Calculated properties

Q: What does DFT (r2SCAN) give for a 2D form of hexagonal MoSSe (P6₃mc) (layer count 1) (remark: doubtful)?
A: The ionization energy is 6.22 eV.

Task: estimate the HSEsol result for tetragonal ordered Hf₀.₅Ti₀.₅O₂ (100) (I4̄m2) (slab thickness = 5.8 Å).
Answer: CBM depth below vacuum 3.64 eV

Task: estimate the MACE-MPA-0 (machine-learned potential) result for a substitutional Al impurity at the Si site (site 9 of 9) in monoclinic CSi₃ (Pm) (substitution level 1/18).
Answer: energy of substitution -0.32 eV

Task: estimate the HSE06@PBE result for a 2D form of monoclinic Hf₂ZrSe₆ (hafnium zirconium selenide) (C2/m) (2-layer stack).
Answer: calculated band gap 1.13 eV

Task: estimate the DFT (PBEsol) result for spinel CdCr2O4 (Fd-3m).
Answer: maximum local spin moment 2.849 μ_B

Q: What does PET-OMAD-S (machine-learned potential) give for monoclinic Hf₂TiS₆ (hafnium titanium sulfide) (C2/m) (remark: doubtful: it includes the strain energy of another functional's geometry)?
A: The formation energy from the elements is -1.51 eV/atom.

Task: estimate the rev-vdW-DF2 result for tetragonal Y-Pd-Pb compound Y₂Pd₂Pb (100) (P4/mbm) (slab thickness = 3.9 Å) (remark: doubtful).
Answer: near-Fermi-level density of states (DOS, window half-width ≈ 0.2 eV) 0.756 states/eV per atom

Q: What does DFT (PBE) give for a neutral Ge-site vacancy in a sheet of GeBiSbTe₄ (simulation box of 28 atoms)?
A: The calculated max. energy gap near E_F is 0.303 eV and the calculated energy gap between occupied and unoccupied states is 0.000 eV.

Q: What does DFT (PBEsol) give for Te-I (0001) (slab thickness = 11.9 Å)?
A: The ionization energy is 5.23 eV.
In experiments on Te (P3121), the ionisation energy is 4.9 eV (sum of gap and electron affinity).

Q: What does DFT (PBEsol) give for the (100) surface of beta-Ga2O3 (C2/m) (11.9 Å film)?
A: The calculated band gap is 2.20 eV.
In the lab, bulk Ga2O3 (β, C2/m) shows an optical gap of 4.7 eV (single crystal, (100) face, UV transmission).

Q: What does HSE06@PBE give for hexagonal Y₂SSe₂ (112̄0) (P6̄m2) (slab thickness = 8.8 Å)?
A: The calculated band gap is 1.84 eV.

Q: What does PBEsol+D3(BJ) give for the (001) surface of GeSiO4 (P21/c) (9.3 Å film)?
A: The calculated band gap is 2.62 eV.

Task: estimate the DFT (PBEsol) result for trigonal Pd-Ni compound PdNi₂ (P3̄m1).
Answer: K_0 210 GPa

Q: What does DFT (PBEsol) give for a substitutional Ge impurity at the Sb site (site 1 of 2) in trigonal Ga₃SbAs₂ (P3m1) (25% Ge doping)?
A: The lattice constant a is 4.072 Å, the c lattice constant is 20.19 Å, the average distance from the dopant site to its 4 nearest neighbors is 2.499 Å and the per-atom volume change ΔV/V_0 is -1.821 %.

Task: estimate the DFT (PBE) result for zincblende InSb (110) (F4̄3m) (slab thickness = 11.7 Å).
Answer: CBM depth below vacuum 4.02 eV
Experiment gives it an electron affinity of 4.59 eV (single crystal, (110) face, photoelectric threshold minus gap).

Task: estimate the r2SCAN+D3(BJ) result for a substitutional Cl impurity at the S site in trigonal ordered HfS₀.₅SeTe₀.₅ (P3m1) (11.1% Cl doping).
Answer: lattice constant a 3.755 Å, c lattice constant 12.60 Å, average distance from the dopant site to its 3 nearest neighbors 2.722 Å and per-atom volume change ΔV/V_0 -0.105 %